Task: estimate the PW91 result for orthorhombic TaCuS3 (space group Pnma) (+2.4% isotropic strain within the (001) plane).
Answer: electron band mass 1.15 m_e

Q: What does PBE give for orthorhombic ZrSO5 (space group Pnma)?
A: The electron band mass is 1.02 m_e.

Task: estimate the PBE+D3(BJ) result for trigonal Al3B3N5P (space group P3m1).
Answer: electron band mass 0.51 m_e

Task: estimate the vdW-DF-cx result for La4N2S3 (space group Pnnm).
Answer: electron band mass 0.93 m_e

Q: What does PBE give for cubic Cs3AlF6 (space group Fm-3m) (+2% uniaxial strain along [111], other dimensions held)?
A: The electron band mass is 0.45 m_e.

Q: What does LDA give for Ga2Al3P3As2 (space group Cm) (-4.5% biaxial strain in the (100) plane, other dimensions held)?
A: The electron band mass is 0.32 m_e.

Task: estimate the GFN1-xTB (tight binding) result for rhombohedral SnSi4C5 (space group R3m).
Answer: electron band mass 0.67 m_e

Q: What does r2SCAN give for rhombohedral Zr2Hf2GeO10 (space group R-3m)?
A: The electron band mass is 2.94 m_e.

Task: estimate the PBE+D3(BJ) result for Bi2Te3 (space group R-3m) (-2% biaxial strain in the (0001) plane).
Answer: electron band mass 0.09 m_e
In experiments on unstrained Bi2Te3 (tetradymite, R-3m), the electron mass is 0.58 m_e (density-of-states).

Q: What does LDA give for tetragonal zirconium dioxide (ZrO2) (space group P42/nmc) (-4.5% isotropic strain within the (100) plane)?
A: The electron band mass is 0.74 m_e.

Q: What does GLLB-SC give for tetragonal SnPbO2 (space group P4mm) (+2% uniaxial deformation along [001])?
A: The electron band mass is 0.32 m_e.

Q: What does r2SCAN give for monoclinic Bi2RbKF8 (space group P2/m) (remark: doubtful)?
A: The electron band mass is 1.34 m_e.

Q: What does PBEsol give for rhombohedral CdMgS2 (space group R3m) (-2% isotropic strain within the (0001) plane)?
A: The electron band mass is 0.19 m_e.

Q: What does r²SCAN+D3(BJ) give for trigonal SiH (space group P-3m1) (-3% isotropic strain within the (0001) plane)?
A: The electron band mass is 0.30 m_e.

Task: estimate the rev-vdW-DF2 result for SnGe4STe4 (space group R3m).
Answer: electron band mass 0.26 m_e

Task: estimate the rVV10 result for monoclinic manganese bromide (MnBr2) (space group C2/m) (remark: doubtful).
Answer: electron band mass 1.95 m_e

Task: estimate the PBE result for ZrTi3O8 (space group C2/m) (at 6 GPa) (remark: doubtful).
Answer: electron band mass 0.85 m_e

Q: What does PBE give for monoclinic Sn2Si3Ge5 (space group C2) (remark: doubtful)?
A: The electron band mass is 0.13 m_e.

Task: estimate the rev-vdW-DF2 result for triclinic Sn3SeO6 (space group P-1) (+1.6% biaxial strain in (001), no Poisson relaxation).
Answer: electron band mass 0.67 m_e

Q: What does r2SCAN give for monoclinic TaPb2LaO6 (space group C2/m) (-2.4% isotropic strain within the (001) plane)?
A: The electron band mass is 0.39 m_e.

Task: estimate the PBEsol result for tetragonal AlGaIn2P4 (space group I-4) (-1% isotropic strain within the (100) plane).
Answer: electron band mass 0.17 m_e

Q: What does LDA give for monoclinic HgCd4Mg3Se8 (space group Pm) (+1% isotropic strain within the (010) plane)?
A: The electron band mass is 0.09 m_e.

Q: What does TPSS give for Cd3S2Se (space group Cm) (-0.75% biaxial strain in the (100) plane)?
A: The electron band mass is 0.12 m_e.

Task: estimate the PBE result for orthorhombic TaLaN2O (space group Fmmm) (+2% uniaxial deformation along [010]) (remark: doubtful).
Answer: electron band mass 0.29 m_e